DFT results

| Compound | Symmetry | System | Functional | Remark | Spin-up minus spin-down p occupation in the atom's PAW sphere [electrons] |
|---|---|---|---|---|---|
| m-HfO₂ | - | bismuth-for-hafnium substitution (Bi_{Hf}), charge 0, spin 1/2, about C1 symmetry, nucleus: O with 3 Hf at 2.15 to 2.22 Å, 1 Bi at 2.26 Å and 1 O at 2.47 Å, 2.26 Å from the atom with the most spin | hybrid DFT (HSE06) | this charge is never the stable one | 0.115 |
| wurtzite GaN | - | manganese-for-gallium substitution next to interstitial lithium (Mn_{Ga}–Liᵢ), charge 0, spin 5/2, about Cs symmetry, nucleus: N with 1 Li at 1.94 Å, 3 Ga at 1.94 to 1.95 Å and 1 Mn at 2.15 Å, 2.15 Å from the atom with the most spin | hybrid DFT (HSE06) | - | 0.018 |
| cubic In₂O₃ | - | nitrogen-for-oxygen substitution next to a vacancy on the indium sublattice (N_{O}–V_{In}), charge +1, spin 1/2, on the In site with 6 O at a mean 2.19 Å, about C1 symmetry, nucleus: O with 1 N at 1.36 Å and 2 In at 2.30 to 2.33 Å, 1.36 Å from the atom with the most spin, mean of 2 alike | hybrid DFT (HSE06) | this charge is never the stable one | 0.083 |
| β-Ga₂O₃ | - | aluminum-for-gallium substitution next to a calcium-for-gallium substitution (Al_{Ga}–Ca_{Ga}), charge +1, spin 1, on the Ga site with 6 O at a mean 2.00 Å and the Ga site with 6 O at a mean 2.00 Å, about C1 symmetry, nucleus: O with 2 Ga at 1.90 to 2.07 Å and 1 Ca at 2.31 Å, with the most spin | hybrid DFT (HSE06) | - | 0.680 |
| α-Al₂O₃ | - | zinc-for-aluminum substitution next to a vacancy on the oxygen sublattice (Zn_{Al}–V_{O}), charge 0, spin 1/2, about C1 symmetry, nucleus: O with 4 Al at 1.85 to 2.01 Å, 4.01 Å from the atom with the most spin | hybrid DFT (HSE06) | - | 0.020 |
| 2H-AlN | - | sulfur-for-nitrogen substitution next to a zinc-for-aluminum substitution (S_{N}–Zn_{Al}), charge +1, spin 1/2, about Cs symmetry, nucleus: N with 4 Al at 1.89 to 1.90 Å, 2.91 Å from the atom with the most spin, mean of 2 alike | hybrid DFT (HSE06) | - | 0.039 |
| monoclinic ZrO2 | P21/c | Al on Zr's site next to Y on Zr's site, charge -1, spin 1/2, about C1 symmetry, nucleus: O with 3 Zr at 2.11 to 2.17 Å and 1 O at 2.18 Å, 2.18 Å from the atom with the most spin | hybrid DFT (HSE06) | this charge is never the stable one | 0.353 |
| hafnium zirconium oxide (HfZrO₄) | Pc | tungsten-for-hafnium substitution next to interstitial hydrogen (W_{Hf}–Hᵢ), polar orthorhombic phase, Hf and Zr in alternate (001) planes, charge -2, spin 1/2, about C1 symmetry, nucleus: O with 2 Zr at 2.11 to 2.26 Å, 1 Hf at 2.27 Å and 1 W at 2.29 Å, 2.29 Å from the atom with the most spin | hybrid DFT (HSE06) | - | 0.006 |